formula, case, theory, remark, result
bare Ta(110), "C atom (bonded to 3 H and C; one of 2 alike) of intact adsorbed iPrOH, coverage 0.81 per nm²", r²SCAN ΔSCF on r²SCAN+rVV10 geometries, "not checked against measurements; at best metastable, as a reacted form is lower", "core-level C 1s binding-energy shift (relative to C bonded to 3 H and C in gaseous iPrOH, a mean over 2 such atoms, after adding the adsorbate-free surface's work function) -0.38 eV; initial-state part of the C 1s shift (relative to C bonded to 3 H and C in gaseous iPrOH, a mean over 2 such atoms, after adding the adsorbate-free surface's work function) 1.62 eV; final-state (screening) part of the C 1s shift (relative to C bonded to 3 H and C in gaseous iPrOH, a mean over 2 such atoms, after adding the adsorbate-free surface's work function) -2.00 eV"
gaseous SbMe2(tBu), name: (tert-butyl)dimethylantimony, binary-encounter-Bethe (BEB) theory on G0W0 levels//ωB97X-D3(BJ), not checked against measurements, ⟨σ_ion v⟩ for Maxwellian electrons at kT_e = 2 eV 9.2e-16 m³/s; ⟨σ_ion v⟩ for Maxwellian electrons at kT_e = 3 eV 6.3e-15 m³/s; ⟨σ_ion v⟩ for Maxwellian electrons at kT_e = 5 eV 3.7e-14 m³/s; ⟨σ_ion v⟩ for Maxwellian electrons at kT_e = 10 eV 1.8e-13 m³/s
GaAs (gallium arsenide), "diffusion of interstitial S, path: the lowest for long-range travel, charge 0", r2SCAN, this method missed its lab check, "minimum eigenvalue of ΔP_ij = P_ij(saddle) − ⟨P_ij(ground state)⟩, averaged over orientations, P being the elastic dipole tensor (positive for expansion) -5.6 eV; middle eigenvalue of ΔP = P_saddle − ⟨P_ground state⟩, with ⟨ ⟩ the average over orientations (positive for lattice expansion) 4.0 eV; ΔP_max, largest principal elastic dipole of the transition state after subtracting the orientation-averaged ground-state dipole (positive for dilatation of the crystal) 6.0 eV"
amorphous In-Ga-Zn-O (In:Ga:Zn = 3:2:1), "Ga atom (bonded to 4 O; 3.88 Å from the defect) at interstitial H (charge -1; as H on metal; nearest metals In at 1.8 Å, In at 2.2 Å, Zn at 2.8 Å, In at 3.2 Å and Ga at 3.4 Å)", HSE06 on r²SCAN geometries, such values missed their lab check; a learned potential made the glass; usually not the lowest form at this charge, ⁷¹Ga quadrupolar coupling constant C_Q -16.5 MHz
vapor-phase conversion of TaH₂(CH₃)Cl₂ and SiH₄ into TaH₃Cl₂ and SiH₃CH₃ by exchange of ligands, -, transition-state theory with Eckart tunneling on ωB97M-V//ωB97X-D3(BJ), not checked against measurements, log10(k_∞/cm³ molecule⁻¹ s⁻¹) at 100 °C -26.3; log10(k_∞/cm³ molecule⁻¹ s⁻¹) at 200 °C -23.7; log10(k_∞/cm³ molecule⁻¹ s⁻¹) at 300 °C -22.0; log10(k_∞/cm³ molecule⁻¹ s⁻¹) at 400 °C -20.8
atomic O on the Si-terminated hexagonal MoSi2(10-11) surface, "oxygen coverage of 1.4 nm⁻², most stable position", rev-vdW-DF2, -, Δr_max (host atoms) 0.15 angstrom; host strain energy E_strain 0.12 eV
F-43m SiGe with [Cd_Ge] = 1.5×10²¹ cm⁻³ (6.25% of Ge sites), "neutral dopants arranged periodically in an ordered alloy, fixed undoped r2SCAN cell, without spin-orbit interaction", HSE06 on r²SCAN geometries, not checked against measurements, doping-induced shift of the lowest VBM-derived level -0.787 eV; spectral weight (SW) of the lowest of the levels split from the top of the valence band 23 %; energy shift upon doping of the second-lowest component of the split valence band maximum 0.547 eV; share of the valence-band-edge spectral weight in the second-lowest split level 73 %
the reaction H2O* + I* → HI* + OH* on Al-terminated D023-ZrAl3(110), -, optB88-vdW//rev-vdW-DF2, the same calculation in rev-vdW-DF2 missed its lab check, E_act vs. separately adsorbed reactants 0.73 eV